First-principles data

PBEsol predicts that an individual Mo atom on the (10-10) surface of Ru (remark: the same calculation in r2SCAN+rVV10 missed its lab check on barriers) has an Ea for hopping along the fast-diffusion direction of 0.399 eV, a second-lowest directional hopping barrier for surface diffusion of 1.190 eV and an activation barrier for atomic exchange between the adatom and the surface layer of 1.758 eV.
r2SCAN+rVV10 predicts that the reaction Cd(hfac)* + F* → Cd vacancy + CdF(hfac)(g) at a top Cd atom (originally bonded to 7 F) on CdF2 (111) (surface area of 1.50 nm² per cell) (remark: not checked against measurements) has an E_des of the etch product of 4.43 eV.
BEEF-vdW on rescaled rev-vdW-DF2 geometries predicts that the Hf_Ru defect 2.2 Å beneath the CsCl-type RuSi(110) surface with mixed Ru/Si termination (remark: the same calculation in rev-vdW-DF2 missed its lab check on pure metals) has an energy to replace one ruthenium atom with hafnium using the elemental solids as reservoirs of 0.99 eV and an impurity segregation energy, E(this site) − E(same site type 4.2 Å deep) of -0.72 eV.
transition-state theory on HSE06-D3(BJ)//r2SCAN+rVV10 predicts that the etch step (*O)3Si(CF3) + HCl(g) → (*O)3SiCl + CHF3(g) (HCl replacing CF3) on low-cristobalite SiO2(101) carrying 4.9 single silanol (≡Si–OH) sites per nm² (simulation cell of 1.63 nm²) (remark: r2SCAN+rVV10 missed its lab check on barriers) has a log₁₀ of the barrier-crossing rate (s⁻¹ per free site) from the gas phase at 25 °C and 1 Torr of -37.6, a log₁₀ of the barrier-crossing rate (s⁻¹ per free site) from the gas phase at 250 °C and 1 Torr of -20.2, a log₁₀ of the barrier-crossing rate (s⁻¹ per free site) from the gas phase at 600 °C and 1 Torr of -10.8, a log10 k (k in s⁻¹, reaction from the adsorbed state, 25 °C) of -32.5, a log10 k (k in s⁻¹, reaction from the adsorbed state, 250 °C) of -13.2 and a log10 k (k in s⁻¹, reaction from the adsorbed state, 600 °C) of -3.0.
LDA gives polar orthorhombic (Pca21) ZrO2 with Be on 3.12% of the cation sites and compensating vacancies on 1.56% of the O sites ((001) film at +2% biaxial strain, one quasi-random Zr31BeO63 cell, single domain, axis 1 the long one and 3 along the polarization as counted from fluorite) (remark: not checked against measurements) a C11 of 288 GPa, a C22 of 345 GPa, a C33 of 314 GPa, a C23 of 104 GPa, a C13 of 94 GPa and a C12 of 99 GPa.
rev-vdW-DF2 predicts that SiC adsorbed on Mo(321) has a d_min(C–Mo), adsorbate C to surface Mo of 2.09 Å, a d_min(Si–Mo), adsorbate Si to surface Mo of 2.56 Å and an intramolecular C–Si bond length of the adsorbed species of 2.00 Å.
HSE06 on r2SCAN geometries gives an ordered substitutional alloy with Sc occupying 1/2 of the Ga sites in GaN (P6_3mc) (wurtzite-type, uncharged GaScN2 cell with P3m1 symmetry, Sc ordered into full (0001) monolayers, shear plane (10-10), shear direction [-12-10], stress-free in all other components) (remark: on a coarse k-mesh that may miss the band edges) a HOMO–LUMO gap at the maximum r2SCAN stress (zero if the dopant introduces carriers) of 2.75 eV.
LAK on r2SCAN geometries predicts that a Zn atom (bonded to 4 O; 1.78 Å from the defect) at an O vacancy (charge 0; the missing O was bonded to 1 In, 1 Ga and 1 Zn; nearest metals Ga at 1.5 Å, Zn at 1.8 Å, In at 1.8 Å, In at 3.4 Å and Zn at 3.4 Å) in InGaZnO4 (amorphous, quench rate = 3 K/ps) (remark: such values missed their lab check; a learned potential made the glass) has a ⁶⁷Zn NMR quadrupolar coupling parameter C_Q of -13.3 MHz.